- Mo1 O6 W1 in P4mm: MACE-MPA-0 (machine-learned potential) (remark: doubtful: the cell and its end members may not have kept one structure) ΔH_mix relative to WO3 (P4/nmm) and MoO3 (P4/nmm) 6.585 meV atom⁻¹